GGA-PBEsol gives IrPt (Pmma) (at the lattice parameters of CoPt) an electronic density of states near the Fermi level (within about 0.2 eV) of 1.330 states/eV per atom. PET-MAD-S 1.6+D3(BJ) (machine-learned potential) gives MgHgS2 (R-3m) an elastic stiffness coefficient c11 of 63.13 GPa, an elastic stiffness coefficient c12 of 27.05 GPa, an elastic stiffness coefficient c13 of 30.25 GPa, an elastic stiffness coefficient c33 of 218.4 GPa and an elastic stiffness coefficient c44 of -6.66 GPa.